First-principles data

Formula & System & Functional & Remark & Segregation energy from the film's middle (negative if favorable) [eV per Si] \\
\hline
unsupported 6-cation-layer (111) slab cleaved from ferroelectric o-Hf$_{0.5}$Zr$_{0.5}$O$_2$ (Pca21) & polar axis c, Hf and Zr in alternate planes, with 1 × (OH⁻ added on the positive face and H⁺ added on the negative face), doped with 1 Si for Hf per 45 Å² cell, dopants in the outermost cation layer at the polarization's positive face & one-shot HSE06 on r2SCAN+rVV10 orbitals and geometries & the same calculation in r2SCAN+rVV10 missed its lab check & -1.433 \\